DFT results

| Crystal | Symmetry | System | Method | Remark | Result |
|---|---|---|---|---|---|
| SiC | P63mc | 4H polytype, in biaxial tension in (10-10), equal strains in the plane, free along its normal | PBEsol | - | mean in-plane true stress σ_∥ (biaxial ε = 12%) 41.0 GPa; mean in-plane true stress σ_∥ (biaxial ε = 14%) 43.5 GPa |
| a free-standing (100) film of 6 cation layers cut from polar orthorhombic (Pca21) Hf0.5Zr0.5O2 | - | polar axis c, Hf and Zr in alternate planes, with 1 × (O added as a peroxide) on each face per 26 Å² cell | r2SCAN+rVV10 | not checked against measurements; the k-mesh can miss a band edge | electron affinity from the bulk CBM at the positive polar surface 3.16 eV; bulk-based EA of the negatively polarized surface 3.34 eV |
| a-InGaZnO₄ (cooling rate 3 K/ps) | - | O atom (neighbours Ga at 1.80 Å (which has 4 O), Zn at 1.96 Å (4 O), In at 2.16 Å (5 O)), defect-free, quenched sample 1, 1 eV broadening, energy scale calibrated to ZnO's measured peak | LAK with a full core hole on r2SCAN geometries | such values missed their lab check; a learned potential made the glass | location of the 5th of 6 maxima in the O K-edge absorption cross-section 545.4 eV; location of the 6th of 6 maxima in the O K-edge absorption cross-section 547.1 eV |
| ZrO₂:Mg (Pca2₁, 3.12% cation-site substitution, 1.56% of O sites vacant for charge balance) | - | (001) film at +3% biaxial strain, one quasi-random Zr31MgO63 cell, single domain, axis 1 the long one and 3 along the polarization as counted from fluorite | r2SCAN+rVV10 | not checked against measurements | effective piezoelectric coefficient d33,f of a clamped film along the film normal -7.49 pm/V |
| clean (111) surface of platinum | - | one impact of a neutral 14.3 eV Xe atom, incident at 45° from the normal, on a line that passes 1.30 Å from Pt at the top and 0.93 Å from Pt at the top, slab at 0 K, at the moment of the greatest force on the projectile | r2SCAN+rVV10 on r2SCAN geometries | not checked against measurements; one trajectory, not a mean | E_pot − E_pot(slab at rest, projectile at ∞) 5.16 eV |
| LaScO₃ crystallized in a perovskite lattice | - | (111) film at 0% biaxial strain, space group Pnma, pseudocubic axes a ≤ b ≤ c | PBEsol on r2SCAN+rVV10 geometries | this method missed its lab check; functionals give different space groups | a-axis high-frequency permittivity ε_∞ 4.99; electronic dielectric constant ε_∞ along b 5.14; optical dielectric constant along the c axis 5.14 |
| CH₃CCH(ads) on Mo(111) | - | - | detailed balance with unit sticking on RPBE//rev-vdW-DF2 | the same calculation in rev-vdW-DF2 missed its lab check on binding energies | log10 k_des (s⁻¹) at 200 °C -4.1; log10 k_des (s⁻¹) at 300 °C -0.3; log10 k_des (s⁻¹) at 400 °C 2.3 |
| HfO₂, polar orthorhombic Pca21 structure, O sublattice 1.56% vacant with no charge compensation | - | (001) film at +2% biaxial strain, Hf32O63 cell, single domain, axis 1 the long one and 3 along the polarization as counted from fluorite | PBEsol | not checked against measurements | effective piezoelectric coefficient d33,f of a clamped film along the film normal -6.12 pm/V |
| NiAl | Pm-3m | Li on Al's site, rich limits set by the pure elements or spontaneous vacancies, ignoring other compounds | PBEsol on r2SCAN geometries | not checked against measurements | heat of solution of bulk lithium at the Ni-rich limit -0.29 eV; heat of solution of bulk lithium at the Al-rich limit 0.83 eV |
| a-Si₃N₄ with 4.3 NH₂/nm² and 4.3 NH/nm² | - | bis(cyclopentadienyl)ruthenium adsorbed, 1.16 nm² cell, gas at 10 Pa | transition-state theory on ωB97M-V//r2SCAN+rVV10 | not checked against measurements; one patch of a glass that a learned potential made; the slab has a lower form | lg θ_eq for molecular adsorption at 250 °C, with no reactions considered -4.8 |
| a layer of atomic N on the Rh(111) surface | - | 5.3 N atoms/nm² | RPBE on rescaled rev-vdW-DF2 geometries | the same calculation in rev-vdW-DF2 missed its lab check on pure metals | mean adsorption energy per N atom (N taken from gaseous NH3 minus 3/2 H2, negative if exothermic) 0.80 eV |
| wurtzite CdS | P63mc | interstitial Ni | DD-RSH-CAM | a lower state may be missing; this method missed its lab check on levels | spectral width of the emission at T = 300 K (h⁺ capture, initial q = +1) 0.51 eV |